Simulation summary

At the rev-vdW-DF2//r2SCAN+rVV10 level, the reaction Hf* + CO(g) → Hf(CO)* at a top Hf atom (originally bonded to 5 F and 1 O) on amorphous HfO2 with 6.7 F per nm² (1.19 nm² cell) (remark: not checked against measurements; a state may be metastable; one patch of a glass that a learned potential made; the surface is metastable, as it has a lower form) shows a ligand-uptake reaction energy of -0.20 eV.
At the HSE06-D3(BJ)//r2SCAN+rVV10 level, the reaction Al* + F* + SiH4(g) → AlH* + SiH3F(g) at a top Al atom (originally bonded to 5 F) on AlF3 in the amorphous phase (1.39 nm² cell) (remark: not checked against measurements; one site of one small amorphous model) shows a ligand-uptake reaction energy of 0.61 eV.